## C on the Si site at the (110) twin boundary in MnP-type NiSi, areal solute density 1.47 atoms/nm²
DFT-r2SCAN results
shortest C–Ni interatomic distance: 1.87 Å
shortest C–Si interatomic distance: 1.91 Å
Bader charge of the C solute: -1.58 e
solute-induced expansion normal to the boundary (relative to the clean boundary): -0.03 Å

## interstitial C at the Σ7 (321)[-111] symmetric tilt grain boundary in CsCl-type NiAl, areal solute density 1.09 atoms/nm²
DFT-r2SCAN results
shortest C–Ni interatomic distance: 1.96 Å
shortest C–Al interatomic distance: 2.15 Å
Bader charge of the C solute: -2.12 e
solute-induced expansion normal to the boundary (relative to the clean boundary): 0.03 Å